Computed values

[r²SCAN] Sr2ZnSi2O7 (P-421m), Pb substituting for Si, 1 in 8: computed widest band gap in the vicinity of the Fermi level = 2.598 eV, computed HOMO-LUMO gap = 2.598 eV
[r²SCAN] YInAlN₃ (#4): computed widest band gap in the vicinity of the Fermi level = 2.429 eV, computed HOMO-LUMO gap = 2.429 eV